Calculated properties

a substitutional H on an O site in amorphous indium antimony oxide (In/Sb = 5/1) (site mean, EF set to the CBM, μ values = ½E(O2) and ½E(H2)) was studied in HISS (remark: a learned potential made the glass; not checked against measurements), where its formation energy of the defect in the +1 charge state equals 3.31 eV.
Within HISS, a-InGaZnO4 with interstitial Cl (at a site where it rests at charge -1 as a chloride ion, with Cl bonded to Zn at 2.39 Å, Ga at 2.57 Å, In at 2.57 Å, Fermi level at the conduction band minimum, against ½Cl2) (remark: a learned potential made the glass; not checked against measurements; one site in one model) is found to have a formation energy of the defect in the -1 charge state of -0.29 eV.
Within r2SCAN+rVV10//rev-vdW-DF2, CH3C(CH)O adsorbed on the Al/Cu-terminated (001) surface of η2-CuAl, indexed with b < c < a (remark: the same calculation in rev-vdW-DF2 missed its lab check) is found to have a reaction energy to form it from the gases CH4, H2O and H2 of 2.07 eV.
hydrogen-occupied oxygen vacancy (one H) in a-In-Hf-Zn-O, metal atomic ratio In:Hf:Zn = 3:1:2 (site mean, EF set to the CBM, μ values = ½E(O2) and ½E(H2)) was studied in HISS (remark: a learned potential made the glass; not checked against measurements), where its formation energy of the defect in the +1 charge state equals 4.10 eV.
Within r2SCAN+rVV10//rev-vdW-DF2, AlH(iPr-amd) adsorbed on Al-terminated NiAl(100) (iPr-amd: N,N'-diisopropylacetamidinate) (remark: the same calculation in rev-vdW-DF2 missed its lab check) is found to have a formation energy relative to Al(s), CH4(g), NH3(g) and H2(g) of 4.28 eV.
Within r2SCAN+rVV10//rev-vdW-DF2, atomic N adsorbed on Al/Ru-terminated RuAl(110) (remark: the same calculation in rev-vdW-DF2 missed its lab check; the slab's lower magnetic state isn't used) is found to have a reaction energy of formation from gaseous NH3 and gaseous H2 of -0.07 eV.
substitutional Hf_Si near the interface of HfO2 with an Si(001) substrate (2.7 Å into the Si from interface 2, the lower (001) face of Si against HfO2, at a site bonded to 4 Si, Fermi level at the VBM of Si, against hcp Hf and Si) was studied in hybrid DFT (HSE06) (remark: one site in one model; not converged with the cell's size; a hybrid's energy for a metal is a doubtful reference; not checked against measurements), where its formation energy, charge state +1 equals 2.13 eV and its formation energy, charge state 0 equals 2.06 eV.
Within hybrid DFT (HSE06), a near-interface V_In in a pseudomorphic In0.5Ga0.5As/InP(001) heterostructure (3.7 Å into the InP from interface 1, at a site bonded to 4 P, Fermi level at the VBM of In0.5Ga0.5As, against tetragonal In) (remark: one site in one model; a hybrid's energy for a metal is a doubtful reference; not checked against measurements) is found to have a formation energy, charge state -2 of 4.96 eV and a formation energy, charge state -3 of 5.45 eV.
Within hybrid DFT (HSE06), interstitial C near the interface of amorphous Al2O3 on amorphous InGaZn4O7 (0.1 Å into the amorphous Al2O3 from interface 2, bonded to 2 O + 1 Zn at charge +3, bonded to 1 Ga + 1 O + 1 Zn at charge 0, Fermi level at the VBM of amorphous InGaZn4O7, against graphite) (remark: one site in one model; includes a wider rearrangement of the stack; the defect moves or rebonds away from this site; not checked against measurements) is found to have a formation energy, charge state +3 of -3.90 eV and a formation energy, charge state +2 of -3.35 eV.
CH2CH2OH adsorbed on Ru(0001) precovered with 11.8 F per nm² (1.02 nm² cell) was studied in r2SCAN+rVV10//rev-vdW-DF2 (remark: the same calculation in rev-vdW-DF2 missed its lab check on clean surfaces), where its reaction energy to form it from the gases CH4, H2O and H2 equals 1.59 eV and its E_ads − E_ads(clean surface), positive if weaker equals 0.42 eV.
Within rev-vdW-DF2, CHOH adsorbed on the (211) face of iridium already covered with 1.6 cyclopentadienyl ligands per square nanometer (periodic surface cell of 1.82 square nanometres) (remark: this method missed its lab check on clean surfaces) is found to have a reaction energy to form it from the gases CH4, H2O and H2 of 0.44 eV.
Within HISS, one added water molecule (whole or as two hydroxyls) in amorphous Ga-Zn oxide (Ga:Zn = 5:1) (at a site beside a void where it rests at charge 0 as a whole molecule, with O bonded to Ga at 1.96 Å, Fermi level at the conduction band minimum, against water vapour) (remark: a learned potential made the glass; not checked against measurements, and a related check on crystals missed; without dispersion; one site in one model) is found to have a formation energy of the defect in the 0 charge state of -1.36 eV.
Within r2SCAN+rVV10//rev-vdW-DF2, Rh(cyclo[CCHCHCHCH])(cod) adsorbed on Rh(100) (cod: 1,5-cyclooctadiene) (remark: the same calculation in rev-vdW-DF2 missed its lab check; an adsorbate's ring lies on the surface, and has nearly left its metal) is found to have a formation energy with Rh(s), CH4(g) and H2(g) as reference states of 11.33 eV.
Within HSE06 (relaxed in HSE06), interstitial F in amorphous In2O3 (at a site where it rests at charge -1 as a fluoride ion, with F bonded to In at 2.29 Å, In at 2.29 Å, In at 2.56 Å, Fermi level at the conduction band minimum, against ½F2) (remark: a learned potential made the glass; not checked against measurements; one site in one model) is found to have a formation energy of the defect in the -1 charge state of -3.09 eV.
Within DFT (r2SCAN), O at an interstitial site near the interface between (1-100)-oriented 4H-SiC and its SiO2 overlayer (1.8 Å into the 4H-SiC from interface 2, bonded to 1 C + 1 Si at charge +2, bonded to 3 Si at charge -2, Fermi level at the VBM of 4H-SiC, against O2 molecules) (remark: one site in one model; not checked against measurements) is found to have a formation energy, charge state +1 of -0.64 eV and a formation energy, charge state -2 of 4.80 eV.
Within r2SCAN+rVV10//rev-vdW-DF2, SiH3 adsorbed on Ru/Si-terminated CsCl-type RuSi(110) precovered with 6.2 CO per nm² (periodic surface cell of 0.97 square nanometres) (remark: the same calculation in rev-vdW-DF2 missed its lab check on clean surfaces) is found to have a reaction energy of formation from gaseous SiH4 and gaseous H2 of -1.24 eV and an E_ads − E_ads(clean surface), positive if weaker of 0.22 eV.
CH2CHCH2-precovered Mo(321) (2.7 CH2CHCH2 per nm²) with adsorbed HCOO (periodic surface cell of 1.11 square nanometres) was studied in RPBE//rev-vdW-DF2 (remark: the same calculation in rev-vdW-DF2 missed its lab check on clean surfaces), where its reaction energy to form it from the gases H2O, CH4 and H2 equals 0.91 eV and its E_ads − E_ads(clean surface), positive if weaker equals 0.64 eV.
Within RPBE//rev-vdW-DF2, adsorbed SiHI2 on Sc–Si-terminated ScSi(010) (lattice constants ordered c < a < b) (remark: the same calculation in rev-vdW-DF2 missed its lab check; some starts fell apart, so it may be short-lived) is found to have a reaction energy to form it from the gases HI, SiH4 and H2 of -2.80 eV.
O_i near the a-HfO2/a-In2O3 interface (2.9 Å into the amorphous In2O3 from interface 2, bonded to 1 Hf + 2 In at charge +1, bonded to 4 In at charge -2, Fermi level at the VBM of amorphous In2O3, against O2 molecules) was studied in DFT (r2SCAN) (remark: one site in one model; its depth differs with its charge; not checked against measurements), where its formation energy, charge state -1 equals 2.29 eV.
Within RPBE//rev-vdW-DF2, CH3CCHC on the (101) face of Al/Cu-terminated θ-CuAl2 (remark: the same calculation in rev-vdW-DF2 missed its lab check) is found to have a reaction energy of formation from gaseous CH4 and gaseous H2 of 5.84 eV.
O_i near the a-HfO2/a-SiO2 interface (1.0 Å into the amorphous HfO2 from interface 2, bonded to 2 Hf + 1 O at charge +2, bonded to 2 Hf + 1 Si at charge -2, Fermi level at the VBM of amorphous HfO2, against O2 molecules) was studied in DFT (r2SCAN) (remark: one site in one model; not checked against measurements), where its formation energy, charge state +2 equals -0.13 eV and its formation energy, charge state +1 equals 0.51 eV.
interstitial O near the interface of amorphous HfO2 on amorphous In3GaZn2O8 (4.3 Å into the amorphous In3GaZn2O8 from interface 2, bonded to 2 In + 2 Zn at charge +2, bonded to 3 In + 1 Zn at charge -2, Fermi level at the VBM of amorphous In3GaZn2O8, against O2 molecules) was studied in hybrid DFT (HSE06) (remark: one site in one model; not checked against measurements), where its formation energy, charge state 0 equals 1.16 eV.
O_i near the a-Al2O3/a-InGa3Zn2O8 interface (0.2 Å into the amorphous Al2O3 from interface 1, bonded to 1 Ga + 1 O at charge +1, bonded to 2 Ga + 1 Zn at charge -2, Fermi level at the VBM of amorphous InGa3Zn2O8, against O2 molecules) was studied in HISS (remark: one site in one model; not checked against measurements), where its formation energy, charge state +1 equals -1.71 eV and its formation energy, charge state 0 equals 0.58 eV.
Within DFT (r2SCAN), Ga-site W near the a-Al2O3/a-InGaZnO4 interface (0.6 Å into the amorphous InGaZnO4 from interface 2, at a site bonded to 5 O, Fermi level at the VBM of amorphous InGaZnO4, against bcc W and α-Ga) (remark: one site in one model; not converged with the cell's size; an unsure charge correction; not checked against measurements) is found to have a formation energy, charge state +3 of -5.56 eV.